| crystal | symmetry | system | functional | remark | result |
|---|---|---|---|---|---|
| W13Cr3 | Amm2 | Hf substituting for W (site 2 of 7), 1 in 26 | HSEsol | - | average DOS within approximately ±0.4 eV of the Fermi level 0.335 states/eV per atom |
| YbBi2O4I | P4/mmm | neutral Bi vacancy, 32-atom cell | r2SCAN | doubtful | average DOS within approximately ±0.4 eV of the Fermi level 1.323 states/eV per atom |
| Mn3Fe2Si3 | P63/mcm | - | HSE12 | - | average DOS within approximately ±0.4 eV of the Fermi level 0.244 states/eV per atom; DOS spin polarization near EF -6.78 %; largest local spin magnetic moment μ_spin 3.891 μB |
| Ta3B4 | Immm | bromine incorporated on the boron sublattice (3-fold site), 1/20 substitution | optPBE-vdW | - | average DOS within approximately ±0.4 eV of the Fermi level 0.356 states/eV per atom |
| Zr6AgIn | Pm-3 | neutral Zr vacancy, 32-atom cell | HSE06 | - | average DOS within approximately ±0.4 eV of the Fermi level 0.819 states/eV per atom |
| Ga2Al3O8 | C2/m | nitrogen incorporated on the oxygen sublattice (site 1 of 3), 1/16 substitution | HSE06 | doubtful: this method may have relaxed the cell to another structure than the given one | average DOS within approximately ±0.4 eV of the Fermi level 0.090 states/eV per atom |
| TaVMo6 | P4/mmm | neutral vanadium on the molybdenum site (site 2 of 3), 32-atom supercell | r2SCAN | - | average DOS within approximately ±0.4 eV of the Fermi level 0.521 states/eV per atom |
| Zr2CuGe4 | Cmcm | - | r2SCAN+D3(BJ)+SOC | - | average DOS within approximately ±0.4 eV of the Fermi level 0.276 states/eV per atom |
| WMn4Al | F-43m | - | MS-PBEl | - | average DOS within approximately ±0.4 eV of the Fermi level 0.877 states/eV per atom; DOS spin polarization near EF 32.79 %; largest local spin magnetic moment μ_spin 1.034 μB |
| A15 V3Ge | Pm-3n | Mg substituting for Ge, 1 in 8 | mBEEF | - | average DOS within approximately ±0.4 eV of the Fermi level 1.213 states/eV per atom |
| Ta8Ru | I4/mmm | - | PBEsol | - | average DOS within approximately ±0.4 eV of the Fermi level 0.966 states/eV per atom |
| LaPdAl11 | P-1 | neutral aluminum vacancy defect (next to 10 Al), 26-atom supercell | PBEsol | - | average DOS within approximately ±0.4 eV of the Fermi level 0.435 states/eV per atom |
| Hf2ZrTi5N8 | R3m | - | r2SCAN | - | average DOS within approximately ±0.4 eV of the Fermi level 0.382 states/eV per atom |
| PdTeI | P42/mmc | - | WC | - | average DOS within approximately ±0.4 eV of the Fermi level 0.518 states/eV per atom |
| W2Ir3Zn | P4/mmm | Cd substituting for Zn, 1 in 4 | r2SCAN+SOC | - | average DOS within approximately ±0.4 eV of the Fermi level 0.497 states/eV per atom |
| Ir2AuZn3 | Cmmm | - | HSE06 | - | average DOS within approximately ±0.4 eV of the Fermi level 0.165 states/eV per atom |
| In2GeSTe2 | P3m1 | neutral In vacancy (next to 3 S and 3 Te), 24-atom cell | r2SCAN | - | average DOS within approximately ±0.4 eV of the Fermi level 0.241 states/eV per atom |
| MnCrIr6 | P-6m2 | - | r2SCAN+rVV10 | - | average DOS within approximately ±0.4 eV of the Fermi level 0.826 states/eV per atom; DOS spin polarization near EF 42.10 %; largest local spin magnetic moment μ_spin 3.215 μB; CrIr3–MnIr3 mixing energy (P63/mmc endmembers as reference) -3.842 meV per atom |
| Sr2Fe2OS2F2 | I4/mmm | neutral sulfur vacancy defect, 36-atom supercell | r2SCAN | - | average DOS within approximately ±0.4 eV of the Fermi level 0.235 states/eV per atom; DOS spin polarization near EF -57.47 %; largest local spin magnetic moment μ_spin 3.410 μB |
| SrCrNiP2 | I-4m2 | titanium incorporated on the chromium sublattice, 1/5 substitution | r2SCAN | - | average DOS within approximately ±0.4 eV of the Fermi level 0.309 states/eV per atom; DOS spin polarization near EF 59.34 %; total magnetization of the cell 8 μB; largest local spin magnetic moment μ_spin 2.379 μB |
| Ni2AuAgSn4 | C2/m | neutral tin vacancy defect (next to 1 Ag, 2 Au and 3 Ni), 32-atom supercell | HSE06 | - | average DOS within approximately ±0.4 eV of the Fermi level 0.402 states/eV per atom |
| TaCoAl | P-62m | - | revTPSS | - | average DOS within approximately ±0.4 eV of the Fermi level 0.628 states/eV per atom |
| Ti5VPb2O | Cm | - | r2SCAN-L | - | average DOS within approximately ±0.4 eV of the Fermi level 0.911 states/eV per atom |
| Zr5Te6 | P-3m1 | lanthanum incorporated on the zirconium sublattice (site 1 of 4), 1/15 substitution | HSE06 | - | average DOS within approximately ±0.4 eV of the Fermi level 0.469 states/eV per atom |